Computed values

When titanium monosilicide in Cmmm is calculated with DFT-PBEsol, the formation energy is -0.62 eV per atom. Measurements on TiSi (Pnma) find a formation enthalpy of -39.2 kcal/mol (298 K).
We ran DFT-PBEsol on MgPd5Al4 in P4/mmm and found that its lattice constant a is 3.048 Å, its lattice constant c is 15.54 Å, its density is 7.642 g/cm³ and its mean distance to the nearest neighbour is 2.625 Å.
When Fe3In4 in C2/m (at a pressure of 8 GPa) is calculated with DFT-PBEsol, the volume is 16.6 Å³ per atom.
When C8H9ClN2O3 in P-1 is calculated with DFT (LDA) (remark: doubtful), the electron effective mass is 5.07 electron masses.
When Pt5S in C2/m is calculated with DFT-r2SCAN, the lowest optical phonon at the zone centre (negative if imaginary) is -154.0 cm⁻¹.
We ran PET-MAD-S 1.6 (machine-learned potential) on Ba2Ca2Ag4BiSb3 in Cm and found that its formation energy is -0.84 eV per atom.
We ran DFT-HSE06 on LiZrNiIn in P-43m (remark: doubtful: it includes the strain energy of another functional's geometry) and found that its formation energy is -0.28 eV per atom.
We ran rev-vdW-DF2 on an isolated sheet of tantalum(IV) sulfide and found that its density of states within about 0.2 eV of the Fermi level is 0.532 states/eV per atom.
When CoPd3Ni3 in R3m is calculated with EAM (force field), the shear modulus (Hill average) is 52.29 GPa, the Young's modulus (Hill average) is 141.2 GPa, the elastic constant C11 is 245.0 GPa, the elastic constant C12 is 122.4 GPa, the elastic constant C13 is 104.0 GPa and the elastic constant C33 is 259.1 GPa.
When Ba2MnSe4 in Fmmm ([100] axis strained uniaxially by -1%) is calculated with DFT-PBEsol (remark: not the ground state; doubtful: the average over energy may be far from the value at the Fermi level itself, and can even change the other way), the density of states within about 0.4 eV of the Fermi level is 0.594 states/eV per atom.
We ran SevenNet-0+D3(BJ) (machine-learned potential) on NaLi3O4 in P1 (P1 ordered phase) (remark: doubtful: the cells may differ in a second way, such as a distortion that only some of them made, so their differences needn't come from the stated change) and found that its volume is 9.9 Å³ per atom.
We ran evGW0@PBEsol on Ge2Bi2Te5 in Cm and found that its calculated band gap is 0.43 eV.